Calculated properties

DFT-r2SCAN predicts that NNd$_3$Se$_3$ (space group Pnma, orthorhombic) has a LTC in the direction of easiest heat flow at 300 K from the phonon Boltzmann equation at the r2SCAN level of 3.02 W/m·K. r²SCAN+rVV10 predicts that AgAlTe2 (space group I-42d) has a LTC in the direction of easiest heat flow at 300 K from the phonon Boltzmann equation at the r2SCAN level of 1.55 W/m·K. r²SCAN+rVV10 gives chalcopyrite AlCuSe$_2$ (temperature: 300) a LTC in the direction of easiest heat flow at 300 K from the phonon Boltzmann equation at the r2SCAN level of 6.45 W/m·K, a direction-averaged phonon thermal conductivity of the isotopically pure crystal at 300 K from the Boltzmann transport equation with r2SCAN of 6.30 W/m·K, a four-phonon contribution to the total scattering rate of heat-carrying phonons at 300 K (BTE, r2SCAN) of 15.5 %, a cutoff MFP giving half of the total lattice thermal conductivity at 300 K by the BTE with the r2SCAN meta-GGA of 163.6 nm, a lattice contribution to the thermal conductivity along a at 300 K (Boltzmann transport, r2SCAN functional) of 6.14 W/m·K and a component of the lattice thermal conductivity tensor along b at 300 K (DFT-r2SCAN, BTE) of 6.14 W/m·K. r²SCAN+rVV10 gives Cd4TeSe3 (space group R3m) a LTC in the direction of easiest heat flow at 300 K from the phonon Boltzmann equation at the r2SCAN level of 3.57 W/m·K. DFT-r2SCAN predicts that scheelite-type AsO$_4$Y (space group I4$_1$/a, tetragonal) has a LTC in the direction of easiest heat flow at 300 K from the phonon Boltzmann equation at the r2SCAN level of 12.96 W/m·K. DFT-r2SCAN predicts that O$_4$SiZn$_2$ phase II has a LTC in the direction of easiest heat flow at 300 K from the phonon Boltzmann equation at the r2SCAN level of 11.18 W/m·K. DFT-r2SCAN gives CsLaZnTe3 (space group Cmcm) a LTC in the direction of easiest heat flow at 300 K from the phonon Boltzmann equation at the r2SCAN level of 1.14 W/m·K. DFT-r2SCAN gives ordered Mg$_{0.75}$Zn$_{0.25}$Te (space group P$\bar{4}$3m, cubic) a LTC in the direction of easiest heat flow at 300 K from the phonon Boltzmann equation at the r2SCAN level of 11.65 W/m·K. DFT-r2SCAN predicts that Cd$_2$OS (space group I$\bar{4}$2d, tetragonal) has a LTC in the direction of easiest heat flow at 300 K from the phonon Boltzmann equation at the r2SCAN level of 5.40 W/m·K. DFT-r2SCAN gives AgGaGeS$_4$ (space group P1, triclinic) a LTC in the direction of easiest heat flow at 300 K from the phonon Boltzmann equation at the r2SCAN level of 0.45 W/m·K. DFT-r2SCAN predicts that Mg$_2$OSe (space group Pmmn, orthorhombic) has a LTC in the direction of easiest heat flow at 300 K from the phonon Boltzmann equation at the r2SCAN level of 11.10 W/m·K and a r2SCAN isotope effect P = (κ$_{pure}$ − κ$_{nat}$)/κ$_{nat}$ on the lattice thermal conductivity at 300 K of 3.03 %. r²SCAN+rVV10 predicts that ordered Cd$_{0.25}$Zn$_{0.75}$O (space group P$\bar{4}$3m, cubic) has a LTC in the direction of easiest heat flow at 300 K from the phonon Boltzmann equation at the r2SCAN level of 15.84 W/m·K. DFT-r2SCAN gives CaY$_2$O$_4$ (calcium yttrium oxide) (space group Pnma, orthorhombic) (temperature: 300) a LTC in the direction of easiest heat flow at 300 K from the phonon Boltzmann equation at the r2SCAN level of 4.70 W/m·K, a direction-averaged phonon thermal conductivity of the isotopically pure crystal at 300 K from the Boltzmann transport equation with r2SCAN of 3.11 W/m·K, a four-phonon contribution to the total scattering rate of heat-carrying phonons at 300 K (r2SCAN) of 12.33 %, a cutoff MFP giving half of the total lattice thermal conductivity at 300 K by the BTE with the r2SCAN meta-GGA of 8.5 nm, a lattice contribution to the thermal conductivity along a at 300 K (Boltzmann transport, r2SCAN functional) of 2.40 W/m·K and a component of the lattice thermal conductivity tensor along b at 300 K (DFT-r2SCAN, BTE) of 4.70 W/m·K. DFT-r2SCAN predicts that Zn$_5$In$_2$S$_8$ (zinc indium sulfide) (space group I$\bar{4}$m2, tetragonal) has a LTC in the direction of easiest heat flow at 300 K from the phonon Boltzmann equation at the r2SCAN level of 10.39 W/m·K. DFT-r2SCAN predicts that Cs2GeTe4 (space group Pnma) has a LTC in the direction of easiest heat flow at 300 K from the phonon Boltzmann equation at the r2SCAN level of 0.47 W/m·K. DFT-r2SCAN predicts that scheelite-type MoO$_4$Sr (space group I4$_1$/a, tetragonal) has a LTC in the direction of easiest heat flow at 300 K from the phonon Boltzmann equation at the r2SCAN level of 3.89 W/m·K and a r2SCAN isotope effect P = (κ$_{pure}$ − κ$_{nat}$)/κ$_{nat}$ on the lattice thermal conductivity at 300 K of 1.4 %.